{"compound": "MnCoAs", "space_group": "Pnma, no. 62", "method": "DFT (r2SCAN)", "density [g/cm³]": 7.85, "cohesive energy [eV/atom]": 3.89}
{"compound": "NaMnO3", "space_group": "P1, no. 1", "method": "r²SCAN+rVV10", "density [g/cm³]": 3.58, "cohesive energy [eV/atom]": 4.37}